{"compound": "monoclinic Ga2O3", "system": "C on the O site, defect charge -1, O site with coordination number 3, local symmetry Cs", "method": "RPBE at r2SCAN's lattice", "average C–Ga bond length over 3 bonds to the defect C [Å]": 1.876}
{"compound": "zinc-blende GaAs", "space_group": "F-43m", "system": "As on Ga's site next to C on As's site, charge -1, C3v symmetry", "method": "HSE06 at r2SCAN's lattice", "remark": "the cell may be too small", "average distance between the defect C and its 3 neighbouring Ga atoms in a supercell of 64 lattice sites sampled at a single k-point [Å]": 2.059}